First-principles data

orthorhombic (oIII, Pca2_1) ZrO2 with 3.12% of its oxygen sites left vacant without charge compensation, (111)-oriented film, +2% biaxial strain, Zr32O62 supercell / r2SCAN+rVV10 / mean net Bader charge of Zr: 2.62 e